Calculated properties

Ge [Fd-3m], coherent twin boundary on (111), with 10×10²⁰ free electrons per cm³ by HSE06 on r²SCAN geometries (remark: not checked against measurements; the cell has little or no gap) → planar fault energy 18.4 mJ/m²
Cd [P63/mmc], coherent twin boundary on (10-11), after sliding sideways from the ideal structure by LDA on r²SCAN geometries (remark: not checked against measurements; the crystal is soft or unstable, so it depends on the cell's height) → planar fault energy 122 mJ/m²
boron arsenide [F-43m], (111) intrinsic stacking fault, ε∥ = −2% (biaxial, in-plane, tension positive) by HSE06 on r²SCAN geometries (remark: not checked against measurements) → planar fault energy 11.2 mJ/m²
Cu-Pd compound CuPd [Pm-3m], antiphase domain boundary on (112), one half-crystal displaced by 1/2[11-1] relative to the other by RPBE on r²SCAN geometries (remark: the same calculation in r2SCAN missed its lab check) → planar fault energy 174 mJ/m²
scandium trialuminide [Pm-3m], intrinsic superlattice stacking fault (S-ISF) on (111), fault vector 1/3[-1-12], 2% in-plane biaxial compressive strain by r2SCAN meta-GGA (remark: this method missed its lab check) → planar fault energy 279 mJ/m²
cadmium telluride [F-43m], (111) coherent twin boundary, rotation twin by LDA on r²SCAN geometries (remark: not checked against measurements) → planar fault energy 7.1 mJ/m²
rhodium metal [Fm-3m], (111) intrinsic stacking fault by LDA on r²SCAN geometries → planar fault energy 235 mJ/m²
zinc(II) selenide [F-43m], antiphase domain boundary on (110), electron-doped to 2×10²⁰ free carriers/cm³, after lateral sliding from ideal registry by LDA on r²SCAN geometries (remark: not checked against measurements) → planar fault energy 1765 mJ/m²
BeO [P63mc], I2 stacking fault on (0001), under 2% compressive biaxial strain in the plane by PBEsol on r²SCAN geometries (remark: not checked against measurements) → planar fault energy 50.4 mJ/m²
ruthenium metal [P6_3/mmc], (0001) I2 intrinsic stacking fault, 3% compressive strain normal to the plane, including the work done against the constant normal stress by PBEsol on r²SCAN geometries (remark: not checked against measurements) → planar fault energy 819 mJ/m²
indium(III) nitride [P6_3mc], (0001) I2 intrinsic stacking fault, at an electron carrier density ne of 10×10^20 cm^-3 by PBEsol on r²SCAN geometries (remark: not checked against measurements) → planar fault energy 58.1 mJ/m²
Cu3Pt [Pm-3m], complex stacking fault on (111), with a shift of 1/6[11-2] by PBEsol on r²SCAN geometries (remark: the same calculation in r2SCAN missed its lab check) → planar fault energy 120 mJ/m²
indium(III) arsenide [P6_3mc], (0001) intrinsic stacking fault with ...ABABCBCB... stacking by HSE06 on r²SCAN geometries (remark: not checked against measurements) → planar fault energy -13.8 mJ/m²
Ir-Al compound IrAl [Pm-3m], antiphase domain boundary on (110), R = 1/2[1-11], after in-plane translation from the ideal configuration, in-plane biaxial strain ε = +2% by LDA on r²SCAN geometries (remark: the same calculation in r2SCAN missed its lab check) → planar fault energy 587 mJ/m²
Mg [P63/mmc], extrinsic stacking fault on (0001) by PBEsol on r²SCAN geometries (remark: not checked against measurements) → planar fault energy 56.5 mJ/m²
intrinsic fault in the (111) stacking of a random fcc Ag0.917Cu0.083 alloy, no segregation by PBEsol on r²SCAN geometries (remark: the same calculation in r2SCAN missed its lab check) → planar fault energy 22.2 mJ/m²